First-principles data

The (001) face of PtCo (Pmma) (18.2 Å thin film) was studied in MACE-MPA-0 (machine-learned potential), where its surface formation energy equals 1.8 J/m^2.
The (110) face of cristobalite-like germanium diselenide (I-42d) (8.1 Å thin film) was studied in PET-OMat-S (machine-learned potential), where its surface formation energy equals 0.4 J/m^2.
The (111) face of L12 Pt3Ag (Pm-3m) (4.5 Å thin film) was studied in PET-MAD-S 1.6 (machine-learned potential), where its surface formation energy equals 1.5 J/m^2.
The (11-20) face of Zn2CaAsSb (P3m1) (6.4 Å thin film) was studied in MACE-MPA-0 (machine-learned potential), where its surface formation energy equals 0.5 J/m^2.
The (001) surface of W2MoSi6 (C222) (13.2 Å film) was studied in optB88-vdW (remark: doubtful: it includes the strain energy of another functional's geometry), where its surface formation energy equals 2.1 J/m^2.
Within PET-MAD-S 1.6 (machine-learned potential), the (100) face of Hf2CSi (Pmn21) (8.0 Å thin film) is found to have a surface formation energy of 2.6 J/m^2.
Within r2SCAN, the (11-20) surface of K2PtC2 (P-3m1) (7.6 Å film) is found to have a surface formation energy of 0.5 J/m^2.
Within r2SCAN, the (001) face of bcc indium (9.3 Å thin film) is found to have a surface formation energy of 0.4 J/m^2. Experimentally, In (phase not stated) has a mean surface energy of 0.674 J/m² (high temperature, printed temperature unit doubtful).
Within r2SCAN+D4, the (111) face of Bi2Au (Fm-3m) (12.3 Å thin film) (remark: doubtful: it includes the strain energy of another functional's geometry) is found to have a surface formation energy of 0.6 J/m^2.
The (100) face of RhLaSi3 (I4mm) (8.5 Å thin film) was studied in PBE (remark: doubtful: it includes the strain energy of another functional's geometry), where its surface formation energy equals 1.1 J/m^2.
The (001) face of CuMgO2 (I41/amd) (9.1 Å thin film) was studied in SevenNet-0 (machine-learned potential), where its surface formation energy equals 0.3 J/m^2.
Within SevenNet-l3i5 (machine-learned potential), the (001) face of lithium indium oxide (LiInO2) (I41/amd) (4.6 Å thin film) is found to have a surface formation energy of 0.7 J/m^2.
The (100) face of beta-gallium oxide (C2/m) (18.2 Å thin film) was studied in PBE, where its surface formation energy equals 0.5 J/m^2.
The (10-10) face of ZrHf2C3 (P-3m1) (11.3 Å thin film) was studied in r2SCAN+rVV10 (remark: doubtful: it includes the strain energy of another functional's geometry), where its surface formation energy equals 4.5 J/m^2.
Within RPBE, the (010) face of ordered Hf0.5Ti0.5Se2 (P21/m) (7.7 Å thin film) (remark: doubtful: it includes the strain energy of another functional's geometry) is found to have a surface formation energy of 0.3 J/m^2.
The (11-20) face of ω-titanium (11.3 Å thin film) was studied in spline MEAM (force field), where its surface formation energy equals 1.6 J/m^2. In experiments on Ti (phase not stated), the mean surface energy is 1.69 J/m² (at the melting point).
The (110) face of ordered CsBr0.5I0.5 (P4/mmm) (15.5 Å thin film) was studied in PBE (remark: doubtful: it includes the strain energy of another functional's geometry), where its surface formation energy equals 0.1 J/m^2.
Within PET-MAD-S 1.6 (machine-learned potential), the (11-20) face of scandium phosphide (ScP) (P63/mmc) (3.7 Å thin film) is found to have a surface formation energy of 1.1 J/m^2.
The (001) surface of B20 NiSi (P213) (13.4 Å film) was studied in MACE-MPA-0 (machine-learned potential), where its surface formation energy equals 1.2 J/m^2.
The (10-10) face of MnCdTe2 (P-3m1) (11.0 Å thin film) was studied in PBEsol (remark: not the ground state; doubtful: it includes the strain energy of another functional's geometry), where its surface formation energy equals 0.5 J/m^2.
The (100) face of ordered SrHf0.5Ti0.5O3 (I4/m) (8.4 Å thin film) was studied in PBE (remark: doubtful: it includes the strain energy of another functional's geometry), where its surface formation energy equals 1.1 J/m^2.
Within PBEsol, the (001) surface of Zr2Ag (I4/mmm) (17.9 Å film) is found to have a surface formation energy of 2.4 J/m^2.
Within optB88-vdW, the (010) surface of SnGeN2 (Ima2) (7.7 Å film) is found to have a surface formation energy of 1.1 J/m^2.
Within PBE, the (10-10) surface of Pb3S2Se (P-3m1) (14.6 Å film) (remark: doubtful: it includes the strain energy of another functional's geometry) is found to have a surface formation energy of 0.3 J/m^2.